First-principles data

compound; case; theory; remark; 0 K thermochemical limit for the reaction [eV]
the gas-phase dissociative ionization e⁻ + InMe2(hfac) → InMe2⁺ + hfac + 2 e⁻; hfac: hexafluoroacetylacetonato; PBE0-D3(BJ)//ωB97X-D3(BJ); not checked against measurements; 10.15
ion-pair process e⁻ + W(CO)5(NH3) → [W(CO)5]⁻ + [NH3]⁺ + e⁻ (gas phase); -; PBE0-D3(BJ)//ωB97X-D3(BJ); not checked against measurements; 9.19
dissociative electron ionisation of an isolated RhBr(CO) molecule into RhBr⁺, neutral CO and 2 outgoing electrons; -; r2SCAN-D4//ωB97X-D3(BJ); not checked against measurements; 10.83
Ru(CO)3(NH3)⁻ + CO channel of dissociative attachment to Ru(CO)4(NH3) in the gas phase; -; PBE0-D3(BJ)//ωB97X-D3(BJ); not checked against measurements; 0.61
gas-phase dissociative ionization e⁻ + PMe2(OSiMe3) → PMe2⁺ + OSiMe3 + 2 e⁻; -; PBE0-D3(BJ)//ωB97X-D3(BJ); not checked against measurements; 12.08
the gas-phase ion-pair formation e⁻ + GaMe2Ph → GaMe2⁺ + Ph⁻ + e⁻; -; PBE0-D3(BJ)//ωB97X-D3(BJ); not checked against measurements; 8.60
gas-phase dissociative ionization e⁻ + Cu(acac)(CNMe) → Cu(acac)⁺ + CNMe + 2 e⁻; CNMe: methyl isocyanide, acac: acetylacetonato; r2SCAN-D4//ωB97X-D3(BJ); "not checked against measurements; the double hybrid and the other functionals disagree"; 9.46
ZrF4⁻ + CO channel of dissociative attachment to ZrF4(CO) in the gas phase; -; r2SCAN-D4//ωB97X-D3(BJ); not checked against measurements; -0.29
the gas-phase ion-pair formation e⁻ + SiClBr → SiBr⁺ + Cl⁻ + e⁻; -; PBE0-D3(BJ)//ωB97X-D3(BJ); not checked against measurements; 8.22
gas-phase dissociative electron attachment e⁻ + CuCp(PH3) → Cu(PH3) + Cp⁻; -; PBE0-D3(BJ)//ωB97X-D3(BJ); not checked against measurements; 1.75
gas-phase reaction e + In(O2CH)3 → In(O2CH)2 + O2CH⁺ + 2e with rearrangement of the cation; -; ωB97M-V//ωB97X-D3(BJ); not checked against measurements; 11.66
dipolar dissociation (DD) channel e⁻ + InHF2 → F⁻ + [InHF]⁺ + e⁻ (gas phase); -; ωB97M-V//ωB97X-D3(BJ); not checked against measurements; 9.10